Simulation summary

Q: What does r2SCAN+rVV10 on rescaled rev-vdW-DF2 geometries give for inward diffusion of O at the Al/Ir-terminated IrAl(110) surface (the most weakly bound atom of an adsorbed layer of 5.9 O atoms/nm² (3 per cell), with the others left on the surface, from its most stable site up to 2.15 Å deep to that 2.15 to 4.3 Å deep) (remark: not checked against measurements; metastable, as a structure with another adatom moved lies lower; the saddle leads to a state with another adatom moved; not the effective barrier, as the route passes a lower minimum that would trap the atom)?
A: The energy of the saddle point relative to the starting site, without zero-point energy is 1.88 eV.

Q: What does RPBE on rescaled rev-vdW-DF2 geometries give for out-diffusion of F at the tetragonal MoSi2(112) surface with Si termination (the most weakly bound atom of an adsorbed layer of 4.8 F atoms/nm² (4 per cell), with the others left on the surface, from its most stable site 2.15 to 4.3 Å deep to that up to 2.15 Å deep) (remark: not checked against measurements; metastable, as a structure with a displaced host atom lies lower; not the effective barrier, as the route passes a lower minimum that would trap the atom)?
A: The energy of the saddle point relative to the starting site, without zero-point energy is 1.12 eV.

Q: What does rev-vdW-DF2 give for S out-diffusion at Si-terminated CoSi2(111) (2.0 S atoms/nm², from its most stable site up to 2.58 Å deep to that on the surface) (remark: not checked against measurements; the thin clean slab is slightly more stable with its upper planes slid; metastable, as a structure with a displaced host atom lies over 1 eV lower; a lower route may have been missed; the saddle leads to a state with a displaced host atom; not the effective barrier, as the route passes a lower minimum that would trap the atom)?
A: The energy of the saddle point relative to the starting site, without zero-point energy is 0.08 eV.

Task: estimate the rev-vdW-DF2 result for S out-diffusion at Si-terminated TaSi2(10-12) (1.0 S atoms/nm², from its most stable site 2.15 to 4.3 Å deep to that up to 2.15 Å deep) (remark: not checked against measurements; a host atom moved far off its site; metastable, as a structure with a displaced host atom lies over 1 eV lower; the saddle leads to a state with a displaced host atom; not the effective barrier, as the route passes a lower minimum that would trap the atom).
Answer: energy of the saddle point relative to the starting site, without zero-point energy 0.08 eV